First-principles data

DFT (r2SCAN) predicts that N trapped at a vacancy of Si in cubic trimolybdenum silicide in Pm3̄n (N with 4 NN Mo, one host atom moved: Mo_Mo → Mo_Si) has a nearest N–Mo separation of 1.98 angstrom and an off-center displacement of N from the vacancy at the nearest ideal Mo site of 1.21 angstrom.